First-principles data

Ge3SiTa2 (C2) by MACE-MPA-0 (machine-learned potential) => frequency of the lowest Γ-point optical mode (negative values denote imaginary frequencies) 101.8 cm⁻¹
O5Ta2 (Cmmm), shear strain of +1.5% between the [001] and [100] directions by PBEsol => frequency of the lowest Γ-point optical mode (negative values denote imaginary frequencies) 12.30 cm⁻¹, relative permittivity εr (electronic contribution, averaged over directions) 5.514, long-wavelength index of refraction (isotropic average) 2.348; vs lab value: unstrained O5Ta2 (phase not stated): electronic permittivity 4.84 (from refractive index squared), refractive index 2.24 (single crystal, at 514.5 nm)